Computed values

Crystal	Case	Functional	Remark	Result
BHCl⁻(g) → BH⁻(g) + Cl(g)	-	ωB97M-V//ωB97X-D3(BJ)	not checked against measurements	ΔE_diss(0 K) 4.99 eV
(Mg, Zr)-codoped w-AlN with Mg on 8.33% and Zr on 8.33% of cation sites	fully relaxed, single Al₄₀Mg₄Zr₄N₄₈ SQS	r2SCAN+rVV10	-	effective coordination number of aluminum 4.0; average first-shell bond length of Al 1.896 angstrom; effective coordination number of magnesium 4.0; average first-shell bond length of Mg 2.055 angstrom; effective coordination number of zirconium 4.0; average first-shell bond length of Zr 2.056 angstrom
gas-phase ligand exchange Ir(MeCp)(cod) + Al(CH3)3 → Ir(CH3)(cod) + Al(MeCp)(CH3)2	cod: 1,5-cyclooctadiene	ωB97M-V//ωB97X-D3(BJ)	-	Eckart-barrier tunneling enhancement factor at the highest saddle point at 100 °C 1; Eckart-barrier tunneling enhancement factor at the highest saddle point at 200 °C 1; Eckart-barrier tunneling enhancement factor at the highest saddle point at 300 °C 1; Eckart-barrier tunneling enhancement factor at the highest saddle point at 400 °C 1
the gas-phase dissociative electron attachment e⁻ + SiF4(PMe3) → SiF3(PMe3) + F⁻	-	ωB97M-V//ωB97X-D3(BJ)	not checked against measurements	thermochemical onset at 0 K 3.27 eV
hafnon (hafnium(IV) silicate)	In(Si) center, best-case growth conditions for incorporation, μ_In = -2.98 eV and μ_Si = -7.1 eV with the elemental standard states as zero	r2SCAN with HSE06 band edges	not converged with the cell's size; not checked against measurements	energy of formation for net charge +2 with the electron chemical potential at the VBM 2.40 eV; energy of formation for net charge -1 with the electron chemical potential at the VBM 6.00 eV; energy of formation for net charge -2 with the electron chemical potential at the VBM 12.80 eV; energy of formation for net charge -3 with the electron chemical potential at the VBM 17.94 eV; defect formation energy with EF halfway between the VBM and CBM 2.37 eV
gas-phase reaction PH2(OSiMe3) → PH + SiMe3(OH)	-	transition-state theory on r2SCAN-D4//PBE0-D3(BJ)	not checked against measurements; the products need a change of spin	lg(k∞/s⁻¹) at T = 200 °C -15.5; lg(k∞/s⁻¹) at T = 300 °C -10.4; lg(k∞/s⁻¹) at T = 400 °C -6.8
gas-phase dissociative ionization e⁻ + GeHMeCl2 → GeHMeCl⁺ + Cl + 2 e⁻	-	PBE0-D3(BJ)//ωB97X-D3(BJ)	not checked against measurements	thermochemical onset at 0 K 11.56 eV
rutile-structured TiO₂	(101) film at +1% biaxial strain, space group P1, the ideal rutile cell's axes	DFT-PBEsol	the same calculation in PBEsol on the r2SCAN+rVV10 structure missed its lab check; its symmetry isn't settled	clamped-ion permittivity ε∞,a 7.04; relative permittivity at optical frequencies for E ∥ b 7.07; c-axis electronic dielectric constant 8.71
Zr-doped wurtzite AlN with Zr on 18.8% of cation sites and charge-compensating vacancies on 6.25% of cation sites	zero stress, one Al₃₆Zr₉N₄₈ SQS supercell, coherent switching path through the planar layered-hexagonal structure	r2SCAN+rVV10	not checked against measurements	polarization switching barrier 111.8 meV per formula unit; ΔE between final and initial polarization states, E_final − E_initial, with dopants kept on their original sites 6.4 meV per formula unit; spontaneous polarization Ps (half the switched charge along c) 109.4 μC/cm²
regular network Hf-O bond near the interface of a-In₃GaZn₂O₈ with an a-HfO₂ overlayer	1.7 Å into the amorphous HfO2 from interface 1, total charge 0, reaction: among the atoms of Hf-O + H2, a step that breaks Zn-O and H-H and forms In-H, Zn-O and O-H	r2SCAN+rVV10	one path at one site in one model; not checked against measurements	total-energy change from initial to final state -0.09 eV
the gas-phase oxidative addition Ru(CO)4 + HCl → RuHCl(CO)4	-	ωB97M-V//ωB97X-D3(BJ)	this method missed its lab check on transition metals' reaction enthalpies	heat of reaction ΔH at 298 K -149.8 kJ mol⁻¹; Gibbs free energy change for the reaction at 100 °C and 1 bar -94.8 kJ mol⁻¹; Gibbs free energy change for the reaction at 200 °C and 1 bar -79.9 kJ mol⁻¹; Gibbs free energy change for the reaction at 300 °C and 1 bar -65.0 kJ mol⁻¹; Gibbs free energy change for the reaction at 400 °C and 1 bar -50.2 kJ mol⁻¹
regular Al-O bond near the interface of amorphous Al₂O₃ on bixbyite In₂O₃(001)	2.0 Å into the amorphous Al2O3 from interface 2, total charge 0, reaction: Al-O + H2 → Al-H + H-O	RPBE	one path at one site in one model; may include a change elsewhere in the stack; an end point may not be fully relaxed; not checked against measurements	activation energy of the reverse reaction 0.48 eV
reaction Pt(cod)* → Pt(cyclo[CH2CH2CHCHCH2CHCHCH])* + H* on Si-terminated PtSi(011) (axes b < a < c)	cod: 1,5-cyclooctadiene	harmonic transition-state theory on RPBE//rev-vdW-DF2	-	log10 kf(200 °C) in s⁻¹ -3.0; log10 kf(300 °C) in s⁻¹ -0.3; log10 kf(400 °C) in s⁻¹ 1.6; lg(k_rev/s⁻¹) at 300 °C, site-normalised, unit coverages -0.5
gas-phase reaction Hf(NMe2)3(O2CH) → HfH(NMe2)3 + CO2	-	r2SCAN-D4//PBE0-D3(BJ)	not checked against measurements	heat of reaction at 298 K (ΔH, negative if exothermic) 174.9 kJ mol⁻¹
m-hafnium dioxide	nearest-neighbor Hᵢ–Nᵢ pair, spin-polarized, total moment 0 μB at charge state +2 and 1 μB at charge state +1, not the lowest-energy structure but a metastable one at charge state +2	DFT-r2SCAN	a lower electronic state was found; one charge is never the lowest (negative U); one vibration describes it poorly; the host also self-traps holes; such barriers missed their lab check, and real ones can be far lower	classical hole trapping barrier from configuration-coordinate potential energy curves, defect charge +1 before capture 0.16 eV
bare copper(111)	reaction HfCpCl3 → Hf(C5H5)Cl2* + Cl* (HfCpCl3 = trichloro(cyclopentadienyl)hafnium) at a full inhibitor layer of butanethiol (bound by BuSH → C4H9S* + ½ H2; 6.1 per nm²), 1.48 nm² slab cell, gas phase at 10 Pa	transition-state theory on optB88-vdW//r2SCAN+rVV10	not checked against measurements; a surface atom is drawn up, over an unknown barrier; from a constrained structure, not a true saddle; its electronic state is in doubt; the final products' energy is unknown; with estimated vibrations	common logarithm of the net per-site reaction rate in s⁻¹ at 150 °C, competition from other reactions ignored -37.5; common logarithm of the net per-site reaction rate in s⁻¹ at 250 °C, competition from other reactions ignored -30.6; common logarithm of the net per-site reaction rate in s⁻¹ at 350 °C, competition from other reactions ignored -25.8